First-principles data

dissociation of adsorbed CH3CHCH2 into adsorbed CH3CHCH and H on Mo/N-terminated β-Mo2N(001) / optB88-vdW//rev-vdW-DF2 (remark: the same calculation in rev-vdW-DF2 missed its lab check) / forward activation barrier from the adsorbed reactant 0.52 eV / transition-state energy relative to the gas-phase reactant -0.88 eV
symmetric [010] tilt grain boundary on the (102) plane in beta-tin / r2SCAN meta-GGA (remark: r2SCAN puts another bulk phase lower; a lower structure may exist; may depend on the cell's size) / minimum Sn-Sn distance 2.95 angstrom
a-HfO2 on a-InGa3Zn2O8, O atom (bonded to 2 Ga at 1.81 to 1.88 Å and 1 Zn at 1.93 Å; 3.2 Å from the defect's centre; 5.6 Å into the amorphous InGa3Zn2O8 from the interface) at an O vacancy with added N (charge -1; 6.2 Å into the amorphous InGa3Zn2O8 from the interface) in a stack / r²SCAN ΔSCF on HSE06 geometries (remark: atoms' shifts narrowly missed their lab check; one small model of the interface; includes a wider rearrangement of the stack) / O 1s BE shift vs. the same atom without the defect -0.35 eV
Si(100)-(2×1) with the dangling bond of every dimer atom saturated by one H, Co atom (in C5H5Co; bonded to 5 C, and to 3 Si of the surface) of the adsorbed product of the step Si-H* + CoCp2 → Si-Co(C5H5)* + CpH, adsorbed at an areal density of 0.85/nm² / HSE06 ΔSCF on r²SCAN+rVV10 geometries (remark: not checked against measurements; the product may have lower forms; about the mean of a spin-split line; less sure for a transition metal in a compound) / core-level Co 2p3/2 binding-energy shift (relative to Co bonded to 7 C in gaseous CoCp(CO)2) -2.52 eV
SiH2Cl2 adsorbed at the bare (110) facet of InP, coverage 0.68 per nm², reacted: split into SiH2Cl (on P) and Cl (on In), 1 Si-Cl bond opened / rev-vdW-DF2//r²SCAN+rVV10 (remark: the same calculation in r2SCAN+rVV10 missed its lab check; other products may be lower) / E_ads for reactive adsorption from the gas phase (negative if exothermic) -1.17 eV
layer of adsorbed NO on Si/Ti-terminated C54-phase TiSi2(131) (lattice parameters a < b < c), simulation cell of 1.11 nm² in the surface plane / RPBE//rev-vdW-DF2 (remark: not checked against measurements; the surface itself rearranges; at best metastable in rev-vdW-DF2) / average adsorption energy per adsorbate at a coverage of 7.2 nm⁻² (negative if bound) -1.90 eV / average adsorption energy per adsorbate at a coverage of 8.1 nm⁻² (negative if bound) -1.78 eV
HfI4 on H-terminated Si0.5Ge0.5(100)-(2×1), with one H per dimer atom, coverage 0.82 × 10¹⁴ cm⁻², molecular state / HSE06-D3//r²SCAN+rVV10 (remark: not checked against measurements; one random arrangement of the alloy) / adsorption energy E_ads (negative = exothermic) -0.96 eV
Ga-Zn-O in the amorphous phase (Ga:Zn at. ratio 1:2), Zn atom (bonded to 4 O at 1.91 to 2.05 Å), quenched sample no. 2, free of defects / HSE06 on r²SCAN geometries (remark: such values missed their lab check; a learned potential made the glass) / nuclear quadrupole coupling constant C_Q of ⁶⁷Zn -24.1 MHz